Calculated properties

| Crystal | Symmetry | System | Method | Remark | Ionization energy [eV] |
|---|---|---|---|---|---|
| trigonal Cl6 Ge1 Sc1 Tl1 | P312 | (11-20) face, 13.4 Å film | DFT-r2SCAN | - | 6.95 |
| AgPbAsS3 | P21/c | (001) surface, 7.3 Å film | DFT-r2SCAN | - | 5.30 |
| monoclinic Ge1 O4 Si1 | P21/c | (0 0 1) face, 9.4 Å film | DFT-PBEsol | - | 7.21 |
| Ca2AuBi | Fm-3m | (110) surface, 10.6 Å film | LAK | - | 3.38 |
| hexagonal Au1 Bi1 Sr1 | P63mc | (11-20) face, 7.2 Å film | DFT (LDA) | - | 3.62 |
| Na4GaI5 | C2/m | (010) surface, 9.1 Å film | DFT-r2SCAN | - | 5.38 |
| tetragonal Al2 Ge1 Mg1 N4 | I-42m | (1 0 0) face, 11.3 Å film | r2SCAN-L | - | 5.97 |
| orthorhombic Ga2 In1 P2 Sb1 | Imm2 | (0 1 0) face, 10.3 Å film | DFT-PBEsol | - | 4.37 |
| Br3 In2 P3 Si2 | - | two-dimensional structure | HLE16 | doubtful | 7.17 |
| Cs2NaTiF6 | Fm-3m | (110) surface, 6.2 Å film | DFT-HSE06 | - | 4.04 |
| MgMoF6 | C2/m | sheet, 2 layers | rVV10 | - | 6.42 |
| CaMgSbI | - | sheet | DFT-HSE06 | - | 5.60 |
| HfSn2S6 | P-31m | sheet, 2 layers | rVV10 | doubtful: the cells may differ in a second way, such as a distortion that only some of them made, so their differences needn't come from the stated change | 6.83 |
| orthorhombic Ca1 H4 Pt1 | Immm | (1 0 0) face, 3.9 Å film | DFT-PBEsol | - | 5.98 |
| monoclinic Pt1 S1 Se3 Zr1 | Cm | two-dimensional structure, 1 layer | DFT (LDA) | doubtful | 5.53 |
| Cd2ZnSeTe2 | Cmc21 | (010) surface, 7.6 Å film | DFT-HSE06 | - | 5.92 |
| F2 Fe1 | - | (001) surface slab, about 10 Å thick, with Br for the outermost F | HSE12s | doubtful: the result may owe much to the strain of another method's geometry | 7.31 |
| YScCS | P63mc | (11-20) surface, 3.5 Å film | DFT-PBEsol | - | 3.57 |
| trigonal Al2 As1 Sb1 | P3m1 | (11-20) face, 10.4 Å film | HSE12 | - | 5.52 |
| Ac1 I1 Pt1 | - | Br substitutional on I in a sheet, 25% Br | DFT (LDA) | doubtful | 4.89 |
| orthorhombic Si1 Te1 | Cmc21 | two-dimensional structure, 1 layer | rVV10 | - | 4.49 |
| NiWO4 | P2/c | (010) surface, 16.9 Å film | HLE16 | not the ground state | 9.64 |
| ilmenite ZnSnO3 | - | (11-20) face, 8.0 Å film | DFT-PBEsol | - | 7.04 |
| CsAg3Se2 | C2/m | (100) surface, 7.6 Å film | DFT-HSE06 | - | 4.03 |
| rhombohedral O6 Sb1 Sr2 Y1 | R-3 | (11-20) face, 5.9 Å film | vdW-DF2 | - | 5.34 |
| tetragonal As1 Ga1 In4 P4 | I-4m2 | (1 0 0) face, 8.2 Å film | DFT-r2SCAN | - | 5.30 |
| monoclinic Cd1 O4 Rb2 Zn2 | C2/m | (1 1 0) face, 6.5 Å film | DFT-HSE06 | - | 4.76 |
| Al1 Na1 P2 Se6 | - | As substitutional on P in a sheet, 12.5% As | r2SCAN+rVV10 | - | 6.45 |
| monoclinic K2 Mo1 O2 S2 | C2/c | (0 0 1) face, 12.3 Å film | WC | - | 5.69 |
| trigonal Cd1 Se3 Zn2 | P31m | (10-10) face, 12.2 Å film | DFT-HSE06 | - | 6.27 |
| rhombohedral H1 In1 K1 Sb1 | R3m | (11-20) face, 6.8 Å film | DFT (LDA) | - | 3.99 |
| K2CdO2 | Pbcn | (010) surface, 6.1 Å film | DFT-HSE06 | doubtful: the cells may differ in a second way, such as a distortion that only some of them made, so their differences needn't come from the stated change | 3.24 |